{"compound": "tetragonal SrCu3O4", "space_group": "#123", "method": "optPBE-vdW", "density of electronic states g(E) within roughly 0.4 eV on either side of the Fermi level [states/eV per atom]": 0.308, "spin polarisation near the Fermi level [%]": 21.03, "largest single-site spin moment (m_max) [Bohr magnetons]": 0.417}
{"compound": "LaFeCoB2", "space_group": "I-4m2", "method": "optB88-vdW", "remark": "doubtful: the average over energy may be far from the value at the Fermi level itself, and can even change the other way", "density of electronic states g(E) within roughly 0.4 eV on either side of the Fermi level [states/eV per atom]": 0.610}